Simulation summary

Crystal & Symmetry & Theory & B/G ratio & Longitudinal speed of sound [km s⁻¹] & Transverse speed of sound [km s⁻¹] & Debye velocity [km s⁻¹] & Debye temp. [K] & Minimum phonon thermal conductivity [W/m·K] \\
\hline
NaO$_3$RbSe & P$\bar{3}$m1 & r2SCAN meta-GGA & 1.82 & 3.96 & 2.23 & 2.48 & 289 & 0.72 \\